DFT results

Crystal & Symmetry & Case & Method & Calculated electronic band gap [eV] & observed \\
\hline
Ni4 S1 & I$\bar{4}$2m & at the lattice parameters of Pd$_{4}$S & HSE & 0.00 & - \\
ordered Ti$_{0.5}$Hf$_{0.5}$N & R$\bar{3}$m & at 8 GPa & GGA-PBEsol & 0.00 & - \\
Sn2 Y1 Zn2 & P4/nmm & - & r²SCAN & 0.00 & - \\
Hf2 In2 Mn1 S6 & C2/m & - & PBEsol+DMFT & 0.86 & - \\
Fe4 Ni1 Pd4 & I4/mmm & - & PBEsol+DMFT & 0.00 & - \\
Mg2 Se2 Te1 Zn1 & I$\bar{4}$m2 & shear strain of +2.25% between the [100] and [001] directions & evGW@r2SCAN & 3.45 & - \\
1T-stannic sulfide & - & shear strain of +2.4% between the [1$\bar{1}$00] and [11$\bar{2}$0] directions & r2SCAN0 & 3.20 & unstrained SnS2 (berndtite, P-3m1): band gap 2.1 eV \\
KCoF$_{3}$ (potassium trifluorocobaltate(II)) & P4/mmm & +1.5% uniaxial deformation along [001] & r2SCAN+rVV10 & 0.00 & - \\
PCl2 & P-1 & - & rev-vdW-DF2 & 2.15 & - \\
Y$_{2}$Si$_{2}$O$_{7}$ (YDS) & Fd$\bar{3}$m & +0.5% uniaxial deformation along [110] & HSE12s & 7.03 & - \\
Hf1 O6 Si2 & C222 & at 5 GPa & HSE06@PBE & 6.79 & - \\
GeS$_{2}$ (germanium disulphide) & I$\bar{4}$2d & ε$_{biax}$ = -1% in the (100) plane & HSE & 3.75 & unstrained GeS2 (amorphous): optical gap 3.07 eV \\
Ni2Pd2Au3In2 & P-1 & P-1 order with 57% unlike pairs & HSEsol+SOC & 0.00 & - \\
Cd4 O1 S3 & Pmn2$_{1}$ & +1.5% uniaxial deformation along [100] & HSE & 1.82 & - \\
Au1 Ge1 Rh1 S4 & Imma & - & DFT-LDA & 0.43 & - \\
Rh1 Ti4 Zn1 & P4/nmm & at 8 GPa & r²SCAN & 0.00 & - \\
half-Heusler YNiSb & - & ε$_{biax}$ = -0.8% in the (001) plane & SCAN & 0.42 & - \\
Pd4 Rh1 Zn5 & P4/mmm & - & HSE & 0.00 & - \\
Cu3 Fe6 Ni2 Pd1 & P4/mmm & - & HISS & 0.00 & - \\
Rb1 S2 Sc1 & P6$_{3}$/mmc & - & DD-PBE0 & 3.16 & - \\
Pt2 S3 Te3 Zr1 & P3m1 & - & HSE & 0.00 & - \\
BaSe2Mo2O11 & Cmc21 & +2.25% biaxial strain in the (010) plane & optB88-vdW & 2.24 & - \\
C3 Ge3 Si4 Sn2 & Pmm2 & under biaxial strain of +2% in the (010) plane, other dimensions fixed & GGA-PBEsol & 0.00 & - \\
C4H4N8O2 & P21/c & +2.4% uniaxial strain along [001] & r2SCAN+D3(BJ) & 2.45 & - \\
Ba1 Cl1 P1 Sr1 & R3m & - & HSE & 2.09 & - \\
Rh3 V1 & Pm$\bar{3}$m & ε$_{biax}$ = +1.6% in the (111) plane & HSE & 0.00 & - \\
Ag1 La2 O6 Pd1 & R$\bar{3}$ & at the lattice parameters of La$_{2}$PdCuO$_{6}$ & GGA-PBEsol & 0.00 & - \\
Al6 Co3 Ni1 & Amm2 & at the lattice parameters of Ru$_{3}$NiAl$_{6}$ & HISS & 0.00 & - \\
Ge2 S6 Se4 Sn3 & P3m1 & at the lattice parameters of Ti$_{2}$Sn$_{3}$S$_{6}$Se$_{4}$ & HSE06+D3(BJ) & 0.86 & - \\
NaGaCl3Br & Cm & -3.6% uniaxial strain along [010] & evGW0@r2SCAN & 7.35 & - \\
WRuCoAl & Pmmm & - & HSEsol & 0.00 & - \\
Al1 Cu1 Ni2 & P4/mmm & - & r2SCAN+SOC & 0.00 & - \\